Calculated properties

| Crystal | Case | Theory | Result |
|---|---|---|---|
| intermediate in the aqueous cleavage of the Si-Si bond of Si(GeH3)(SiH3)(OH)-SiH3 (a cluster model of SiGe) by water | 3 further explicit waters, in pure water, direct path with no adduct; at this point: with the bond broken and a new group on the center | B3LYP-D4/C-PCM | Si–Si distance to the leaving group 4.058 Å |
| third transition state in the aqueous cleavage of the Si-Si bond of SiH(OSiH3)2-SiH3 (a cluster model of silicon's native oxide) by HF2⁻ | 3 further explicit waters, etchant at 1 mol/L, associative path; at this point: 2 H transfers | B3LYP-D4/C-PCM | Si–Si distance to the leaving group 4.061 Å; magnitude of the imaginary frequency ν‡ 329 cm^-1 |
| second intermediate in the aqueous cleavage of the Si-Si bond of Si(AsH2)(SiH3)(OH)-SiH3 (a cluster model of silicon with arsenic) by HF2⁻ | 3 further explicit waters, etchant at 1 mol/L, associative path; at this point: with the bond broken and a new group on the center | B3LYP-D4/C-PCM | Si–Si distance to the leaving group 4.078 Å; length of the new Si-F bond 1.645 Å; angle subtended at the central atom by the added group and the leaving group 106 ° |
| first intermediate in the aqueous cleavage of the Si-Si bond of Si(SiH3)2(OH)-SiH3 (a cluster model of silicon) by water (helped by ethylenediamine) | 3 further explicit waters, etchant at 1 mol/L, associative path; at this point: adduct | B3LYP-D4/C-PCM | Si–Si distance to the leaving group 2.357 Å |
| transition state in the aqueous oxidation of the Si-Si bond of SiH2-Si on an edge of a ten-atom cage cut from silicon and capped with H, as on a (100) face (a cluster model of silicon) by peracetic acid | 3 further explicit waters, etchant at 1 mol/L, one-step oxidation; at this point: 2 Si-O bonds form, Si-Si breaks, O-O breaks and H transfer | B3LYP-D4/C-PCM | Si–Si distance to the leaving group 2.458 Å; magnitude of the imaginary frequency ν‡ 510 cm^-1; internuclear distance of the nascent Si–O bond 1.821 Å; ∠(forming bond, bond to LG) 71 ° |
| intermediate in the aqueous cleavage of the Si-Si bond of SiH2(OH)-SiH(SiH3)2 (a cluster model of silicon) by OH⁻ | 3 further explicit waters, etchant at 1 mol/L, direct path with no adduct; at this point: with the bond broken and a new group on the center | B3LYP-D4/C-PCM | Si–Si distance to the leaving group 4.164 Å |
| the first transition state in the aqueous oxidation of the Si-Si bond of Si(OH)-Si at a corner of a ten-atom cage cut from silicon and capped with H, as on a (111) face (a cluster model of silicon) by H2O2 | 3 further explicit waters, etchant at 1 mol/L, multistep oxidation; at this point: Si-O forms and H transfer | B3LYP-D4/C-PCM | Si–Si distance to the leaving group 2.362 Å; magnitude of the imaginary frequency ν‡ 260 cm^-1; internuclear distance of the nascent Si–O bond 2.017 Å; ∠(forming bond, bond to LG) 85 ° |
| first transition state in the aqueous cleavage of the Si-Si bond of Si(OH)3-SiH3 (a cluster model of silicon) by F⁻ with NH4⁺ | 3 further explicit waters, etchant at 1 mol/L, its parts already together, associative path; at this point: Si-F forms | B3LYP-D4/C-PCM | Si–Si distance to the leaving group 2.338 Å; magnitude of the imaginary frequency ν‡ 46 cm^-1; internuclear distance of the nascent Si–F bond 2.640 Å; ∠(forming bond, bond to LG) 79 ° |
| the second transition state in the aqueous oxidation of the Si-Si bond of Si(SiH3)(PH2)(OH)-SiH3 (a cluster model of silicon with phosphorus) by peracetic acid | 3 further explicit waters, etchant at 1 mol/L, multistep oxidation; at this point: Si-O forms, Si-Si breaks and O-O breaks | B3LYP-D4/C-PCM | Si–Si distance to the leaving group 2.418 Å; magnitude of the imaginary frequency ν‡ 414 cm^-1 |
| reaction of SiHCl3 with SiH4 to form SiH3SiCl3 and H2 in the gas phase | - | ωB97X-D3(BJ) | Si-Si distance (new bond in the first product) 2.31 Å; Si-Si Mayer bond order (new bond in the first product) 0.94; first-product Hirshfeld net charge on the reaction-site Si 0.26 e; length of the new H-H bond in the second product 0.76 Å; Mayer bond order (MBO) of the H–H bond formed in the second product 1.00 |
| second transition state in the aqueous cleavage of the Si-Si bond of SiF3-Si(SiH3)3 (a cluster model of silicon) by OH⁻ | 3 further explicit waters, etchant at 1 mol/L, associative path; at this point: Si-Si breaks | B3LYP-D4/C-PCM | Si–Si distance to the leaving group 3.135 Å; magnitude of the imaginary frequency ν‡ 77 cm^-1 |
| first transition state in the aqueous cleavage of the Si-Si bond of Si(OH)3-SiH2BH3⁻ (a cluster model of boron-doped silicon) by HF | 3 further explicit waters, etchant at 1 mol/L, associative path; at this point: Si-F forms | B3LYP-D4/C-PCM | Si–Si distance to the leaving group 2.338 Å; magnitude of the imaginary frequency ν‡ 163 cm^-1; internuclear distance of the nascent Si–F bond 2.378 Å; ∠(forming bond, bond to LG) 85 ° |
| second transition state in the aqueous cleavage of the Si-Si bond of Si(SiH3)(OH)F-SiH3 (a cluster model of silicon) by HF2⁻ | 3 further explicit waters, etchant at 1 mol/L, associative path; at this point: Si-Si breaks | B3LYP-D4/C-PCM | Si–Si distance to the leaving group 3.222 Å; magnitude of the imaginary frequency ν‡ 136 cm^-1 |
| first transition state in the aqueous cleavage of the Si-Si bond of SiH2(OH)-SiH(SiH3)2 (a cluster model of silicon) by F⁻ | 3 further explicit waters, etchant at 1 mol/L, associative path; at this point: Si-F forms | B3LYP-D4/C-PCM | Si–Si distance to the leaving group 2.348 Å; magnitude of the imaginary frequency ν‡ 109 cm^-1; internuclear distance of the nascent Si–F bond 2.171 Å; ∠(forming bond, bond to LG) 84 ° |
| intermediate in the aqueous cleavage of the Si-Si bond of SiH(SiH3)2-SiH3 (a cluster model of silicon) by water | 3 further explicit waters, in pure water, direct path with no adduct; at this point: with the bond broken and a new group on the center | B3LYP-D4/C-PCM | Si–Si distance to the leaving group 3.986 Å; length of the new Si-O bond 1.682 Å; angle subtended at the central atom by the added group and the leaving group 50 ° |
| second transition state in the aqueous cleavage of the Si-Si bond of SiH2(OH)-Si(GeH3)3 (a cluster model of SiGe) by HF | 3 further explicit waters, etchant at 1 mol/L, associative path; at this point: Si-Si breaks | B3LYP-D4/C-PCM | Si–Si distance to the leaving group 3.321 Å; magnitude of the imaginary frequency ν‡ 49 cm^-1 |
| second transition state in the aqueous oxidation of the Si-Si bond of Si(GeH3)(SiH3)(OH)-SiH3 (a cluster model of SiGe) by peracetic acid | 3 further explicit waters, etchant at 1 mol/L, multistep oxidation; at this point: H transfer | B3LYP-D4/C-PCM | Si–Si distance to the leaving group 2.359 Å; magnitude of the imaginary frequency ν‡ 228 cm^-1 |
| transition state in the aqueous cleavage of the Si-Si bond of SiH(SiH3)2-SiH3 (a cluster model of silicon) by NH3 | 3 further explicit waters, etchant at 1 mol/L, direct path with no adduct; at this point: Si-N forms, Si-Si breaks and H transfer | B3LYP-D4/C-PCM | Si–Si distance to the leaving group 4.085 Å; magnitude of the imaginary frequency ν‡ 1211 cm^-1; internuclear distance of the nascent Si–N bond 1.790 Å; ∠(forming bond, bond to LG) 48 ° |
| the second transition state in the aqueous cleavage of the Si-Si bond of Si(SiH3)2(OH)-SiH3 (a cluster model of silicon) by F⁻ | 4 further explicit waters, etchant at 1 mol/L, associative path; at this point: Si-Si breaks and H transfer | B3LYP-D4/C-PCM | Si–Si distance to the leaving group 3.758 Å; magnitude of the imaginary frequency ν‡ 36 cm^-1 |
| second transition state in the aqueous cleavage of the Si-Si bond of Si(OH)3-SiH3 (a cluster model of silicon) by two HF | 3 further explicit waters, etchant at 1 mol/L, its parts already together, associative path; at this point: Si-Si breaks and H transfer | B3LYP-D4/C-PCM | Si–Si distance to the leaving group 3.536 Å; magnitude of the imaginary frequency ν‡ 76 cm^-1 |
| the gas-phase addition RuO4 + Si2H6 → RuO2(SiH3O)2 | - | ωB97X-D3(BJ) | Si–Si distance of the broken bond in the product 4.26 Å; Mayer bond order between the formerly bonded Si atoms in the product 0.00; Si-O distance (shorter new bond in the product) 1.67 Å; Si-O Mayer bond order (shorter new bond in the product) 1.00; Si-O distance (longer new bond in the product) 1.68 Å; Si-O Mayer bond order (longer new bond in the product) 0.99 |
| fourth transition state in the aqueous cleavage of the Si-Si bond of SiH2F-SiH3 (a cluster model of silicon) by HF2⁻ | 3 further explicit waters, etchant at 1 mol/L, associative path; at this point: 2 H transfers | B3LYP-D4/C-PCM | Si–Si distance to the leaving group 5.021 Å; magnitude of the imaginary frequency ν‡ 726 cm^-1 |
| first intermediate in the aqueous cleavage of the Si-Si bond of Si(OH)3-SiH2OH (a cluster model of silicon) by water | 3 further explicit waters, in pure water, associative path; at this point: adduct | B3LYP-D4/C-PCM | Si–Si distance to the leaving group 2.363 Å |
| first transition state in the aqueous cleavage of the Si-Si bond of Si(SiH3)2(OH)-SiH3 (a cluster model of silicon) by HF with H3O⁺ | 3 further explicit waters, etchant at 1 mol/L, its parts already together, associative path; at this point: Si-F forms and 3 H transfers | B3LYP-D4/C-PCM | Si–Si distance to the leaving group 2.412 Å; magnitude of the imaginary frequency ν‡ 515 cm^-1; internuclear distance of the nascent Si–F bond 2.018 Å; ∠(forming bond, bond to LG) 178 ° |
| oxidative addition NiCl2(g) + Si2H6(g) → Ni(SiH3)2Cl2(g) | - | ωB97X-D3(BJ) | Si–Si distance of the broken bond in the product 2.90 Å; Mayer bond order between the formerly bonded Si atoms in the product 0.16; newly formed Ni–Si bond distance in the product 2.22 Å; Mayer bond order of the new Ni-Si bond in the product 0.73; partial charge on the product's nickel atom (Hirshfeld scheme) 0.07 e |
| first transition state in the aqueous cleavage of the Si-Si bond of SiF-Si at a corner of a ten-atom cage cut from silicon and capped with H, as on a (111) face (a cluster model of silicon) by F⁻ | 3 further explicit waters, etchant at 1 mol/L, associative path; at this point: Si-F forms | B3LYP-D4/C-PCM | Si–Si distance to the leaving group 2.347 Å; magnitude of the imaginary frequency ν‡ 101 cm^-1; internuclear distance of the nascent Si–F bond 2.222 Å; ∠(forming bond, bond to LG) 84 ° |
| second transition state in the aqueous oxidation of the Si-Si bond of Si(SiH3)2(OH)-SiH3 (a cluster model of silicon) by H2SO5 | 3 further explicit waters, etchant at 1 mol/L, its parts already together, multistep oxidation; at this point: Si-O forms, Si-Si breaks, O-O breaks and H transfer | B3LYP-D4/C-PCM | Si–Si distance to the leaving group 2.406 Å; magnitude of the imaginary frequency ν‡ 199 cm^-1 |
| second transition state in the aqueous cleavage of the Si-Si bond of SiH2(SiH3)-SiH3 (a cluster model of silicon) by water (helped by F⁻) | 3 further explicit waters, etchant at 1 mol/L, direct path with no adduct; at this point: H transfer | B3LYP-D4/C-PCM | Si–Si distance to the leaving group 4.153 Å; magnitude of the imaginary frequency ν‡ 901 cm^-1 |
| intermediate in the aqueous cleavage of the Si-Si bond of Si(SiH3)2(OH)-SiH3 (a cluster model of silicon) by water (helped by F⁻) | 3 further explicit waters, etchant at 1 mol/L, direct path with no adduct; at this point: with the bond broken and a new group on the center | B3LYP-D4/C-PCM | Si–Si distance to the leaving group 4.180 Å |
| first intermediate in the aqueous cleavage of the Si-Si bond of SiH(SiH3)(OH)-SiH3 (a cluster model of silicon) by HF2⁻ | 3 further explicit waters, etchant at 1 mol/L, associative path; at this point: adduct | B3LYP-D4/C-PCM | Si–Si distance to the leaving group 2.357 Å; length of the new Si-F bond 1.886 Å; angle subtended at the central atom by the added group and the leaving group 87 ° |
| second transition state in the aqueous oxidation of the Si-Si bond of Si(OSiH3)(SiH3)2-SiH3 (a cluster model of silicon under its native oxide) by HO2⁻ | 3 further explicit waters, etchant at 1 mol/L, multistep oxidation; at this point: Si-O forms and Si-O breaks | B3LYP-D4/C-PCM | Si–Si distance to the leaving group 2.328 Å; magnitude of the imaginary frequency ν‡ 51 cm^-1; internuclear distance of the nascent Si–O bond 2.739 Å; ∠(forming bond, bond to LG) 47 ° |
| the first intermediate in the aqueous cleavage of the Si-Si bond of Si(OH)-Si under the dimer of a nine-atom cage cut from Si(100) and capped with H (a cluster model of silicon) by HF2⁻ | 3 further explicit waters, etchant at 1 mol/L, associative path; at this point: adduct | B3LYP-D4/C-PCM | Si–Si distance to the leaving group 2.465 Å; length of the new Si-F bond 1.862 Å; angle subtended at the central atom by the added group and the leaving group 176 ° |